DFT results

Formula  Space group  Case  Functional  Unrelaxed formation energy [eV]  Change of net moment [μB]
C2H6ClCuN7  P21/c  neutral C vacancy, site 4e at 0.43 0.18 0.5, C-rich  r2SCAN+rVV10  8.95  0.0